1. La2ScAlO6 (R-3): DFT-PBEsol (remark: doubtful) hole conductivity effective mass (directional harmonic mean) 1.012 mₑ
2. KHgBiBr3Cl3 (P1): AM05 average electron effective mass 0.87 mₑ